Calculated properties

We ran HSE06 on a substitutional Ag impurity at the Ga site (Ag_Ga) in zinc-blende GaP (F-43m, No. 216) (remark: may be too deep) and found that its zero-phonon line for electron capture in charge state -1 is 1.28 eV, its relaxation energy E_rel (electron capture, initial charge -1) is 0.14 eV, its average phonon energy for electron capture in charge state -1 is 32 meV, its lower-bound Huang-Rhys factor for capture of an electron by the defect with charge -1 is 4.5, its classical barrier height E_b for radiationless electron capture at defect charge -1 is 2.26 eV and its luminescence band maximum for radiative capture of an electron by the defect with charge -1 is 1.14 eV.